Computed values

interstitial F at the coincidence interface of Al-terminated θ-CuAl2(001) with TiN(001), one solute atom per 0.72 nm², matched at 1:4 surface cells, rotated by 0°, TiN strained by 0.3% and 0.3% by r2SCAN (remark: not checked against measurements; an idealized interface, with no sites tried inside the TiN) => ΔEFS of an interstitial solute, bulk CuAl2 site to CuAl2 fracture surface (negative if bound) -1.38 eV
interstitial C at the metastable form of the coincidence interface of Al-terminated θ-CuAl2(001) with Ta-terminated WC-type TaN(0001), one solute atom per 1.08 nm², matched at 3:15 surface cells, rotated by 15°, TaN strained by 0.1% and -3.7% by r2SCAN (remark: not checked against measurements; an idealized interface, with no sites tried inside the TaN; the clean interface may be only metastable; the host has moments that may be an artifact; the conductor would break within itself first; the fracture surfaces are metastable) => ΔEFS of an interstitial solute, bulk CuAl2 site to CuAl2 fracture surface (negative if bound) -0.73 eV